Simulation summary

crystal, space group, case, theory, remark, result
rhombohedral CoGaF6, R-3, -, BEEF-vdW, "doubtful: the average over energy may be far from the value at the Fermi level itself, and can even change the other way", density of states within about 0.2 eV of the Fermi level 0.656 states/eV per atom
rhombohedral Ge2Bi2S2Te3, R3m, -, OFR2, -, mean electron effective mass 0.24 m_e
tetragonal AlMn3Cr2, P4/mmm, -, PET-OMat-S (machine-learned potential), -, lowest optical phonon at the zone centre (negative if imaginary) 134.6 cm⁻¹
tetragonal dichromium boride, I4/mcm, "+2% biaxial strain in the (001) plane, other dimensions held", DFT (LDA), -, density of states within about 0.2 eV of the Fermi level 0.978 states/eV per atom
C14H14Cl2N2OZn, P-1, -, rMS-RPBEl, -, calculated band gap 2.18 eV
cubic barium aluminum niobate, Fm-3m, -, mBEEF, -, calculated smallest direct gap 3.588 eV
orthorhombic Al4Co5Ti3, Pmm2, -, AM05, -, net magnetic moment 0.06 μB/atom
Sn4Se3SC4N4F4, Pm, -1.5% biaxial strain in the (001) plane, r²SCAN+rVV10, -, volume 20.0 Å³/atom